Q: What does r²SCAN+U shifted to the HSE06 gap give for NiSc2GeO6 [R3]?
A: The onset of direct absorption at 1 per μm is 5.42 eV, the calculated onset above band gap is 0.05 eV, the onset of direct absorption at 10 per μm is 5.94 eV, the direct absorption at 589 nm is 0.00 per μm and the efficiency of an ideal solar cell 0.5 μm thick by direct absorption is 0.0 %.

Q: What does r²SCAN+rVV10 shifted to the HSE06 gap give for C₂₂H₂₈N₂O₂S₂ [C2]?
A: The onset of direct absorption at 1 per μm is 4.90 eV, the calculated onset above band gap is 0.68 eV, the onset of direct absorption at 10 per μm is 5.89 eV, the direct absorption at 589 nm is 0.00 per μm and the efficiency of an ideal solar cell 0.5 μm thick by direct absorption is 0.0 %.

Task: estimate the r²SCAN shifted to the HSE06 gap result for KNa2AgO2 [Pnnm].
Answer: onset of direct absorption at 1 per μm 3.67 eV, calculated onset above band gap 0.51 eV, onset of direct absorption at 10 per μm 4.20 eV, direct absorption at 589 nm 0.00 per μm and efficiency of an ideal solar cell 0.5 μm thick by direct absorption 0.8 %

Q: What does r²SCAN shifted to the HSE06 gap give for Na₂S₄O₆·2H₂O [C2]?
A: The onset of direct absorption at 1 per μm is 4.94 eV, the calculated onset above band gap is 0.00 eV, the onset of direct absorption at 10 per μm is 4.96 eV, the direct absorption at 589 nm is 0.00 per μm and the efficiency of an ideal solar cell 0.5 μm thick by direct absorption is 0.0 %.

Task: estimate the r²SCAN+rVV10 shifted to the HSE06 gap result for C₉H₁₀ClNO₃S [P1̄].
Answer: onset of direct absorption at 1 per μm 4.96 eV, calculated onset above band gap 0.25 eV, onset of direct absorption at 10 per μm 5.04 eV, direct absorption at 589 nm 0.00 per μm and efficiency of an ideal solar cell 0.5 μm thick by direct absorption 0.0 %

Q: What does r²SCAN shifted to the HSE06 gap give for Ba₃IrLaO₆ [R3̄c]?
A: The onset of direct absorption at 1 per μm is 3.14 eV, the calculated onset above band gap is 0.22 eV, the onset of direct absorption at 10 per μm is 3.77 eV, the direct absorption at 589 nm is 0.00 per μm and the efficiency of an ideal solar cell 0.5 μm thick by direct absorption is 2.9 %.

Task: estimate the r²SCAN shifted to the HSE06 gap result for Cs2Te2O5 [Pbca].
Answer: onset of direct absorption at 1 per μm 3.83 eV, calculated onset above band gap 0.00 eV, onset of direct absorption at 10 per μm 4.03 eV, direct absorption at 589 nm 0.00 per μm and efficiency of an ideal solar cell 0.5 μm thick by direct absorption 0.2 %

Q: What does r²SCAN+rVV10 shifted to the HSE06 gap give for BaEuF₂I₂ [P4mm]?
A: The onset of direct absorption at 1 per μm is 3.73 eV, the calculated onset above band gap is 0.35 eV, the onset of direct absorption at 10 per μm is 4.77 eV, the direct absorption at 589 nm is 0.00 per μm and the efficiency of an ideal solar cell 0.5 μm thick by direct absorption is 0.8 %.

Task: estimate the r²SCAN+U shifted to the HSE06 gap result for CdF₉K₃Ni₂ [P3̄m1].
Answer: onset of direct absorption at 1 per μm 6.17 eV, calculated onset above band gap 0.25 eV, onset of direct absorption at 10 per μm 6.54 eV, direct absorption at 589 nm 0.00 per μm and efficiency of an ideal solar cell 0.5 μm thick by direct absorption 0.0 %

Q: What does r²SCAN shifted to the HSE06 gap give for F₄InK [Pnma]?
A: The onset of direct absorption at 1 per μm is 6.99 eV, the calculated onset above band gap is 0.24 eV, the onset of direct absorption at 10 per μm is 7.78 eV, the direct absorption at 589 nm is 0.00 per μm and the efficiency of an ideal solar cell 0.5 μm thick by direct absorption is 0.0 %.

Task: estimate the r²SCAN shifted to the HSE06 gap result for CuNa₂O₇P₂ [P2₁/c].
Answer: onset of direct absorption at 1 per μm 4.44 eV, calculated onset above band gap 0.30 eV, onset of direct absorption at 10 per μm 4.72 eV, direct absorption at 589 nm 0.00 per μm and efficiency of an ideal solar cell 0.5 μm thick by direct absorption 0.0 %

Q: What does r²SCAN shifted to the HSE06 gap give for O₇RhSbY₂ [Imma]?
A: The onset of direct absorption at 1 per μm is 3.69 eV, the calculated onset above band gap is 0.95 eV, the onset of direct absorption at 10 per μm is 4.02 eV, the direct absorption at 589 nm is 0.00 per μm and the efficiency of an ideal solar cell 0.5 μm thick by direct absorption is 0.9 %.